DFT results

Calculations on NdCo2P2 (I4/mmm) with r²SCAN+SOC yield a magnetic moment per atom of 0.94 μ_B/atom. With HSE06, we obtain for Li at the Sn position (next to 3 S and 3 Te) in Pb4Sn2S3Te3 (P3m1) (1 in 6) (remark: doubtful: it includes the strain energy of another functional's geometry) a substitution energy E_sub of -1.13 eV. With WC, we obtain for a neutral vacant La site in SrLa2AlO (P4/mmm) (30-atom cell, from the pure elements) (remark: doubtful: it includes the strain energy of another functional's geometry) an E_f of 1.61 eV. Calculations on a (100) film of MgSnP (about 9 Å thick (on the ordered crystal's own axes), with Ca for the outermost Mg) with PBEsol yield a work function of 2.79 eV. Calculations on the (100) surface of V2Mo5 (C2/m) (9.6 Å film) with LDA yield a D(E) averaged from about 0.2 eV below to about 0.2 eV above EF of 0.934 states/eV per atom. With r²SCAN, we obtain for Au2Ag4In3Sn (Amm2) a mean atomic volume of 20.2 Å3/atom. With r²SCAN+SOC, we obtain for Y5Pd4In (P4/mmm) a D(E) averaged from about 0.2 eV below to about 0.2 eV above EF of 0.546 states/eV per atom. With HSE06, we obtain for Mg at the Zn position in NiZnAs (F-43m) (1 in 8) a substitution energy E_sub of -0.54 eV.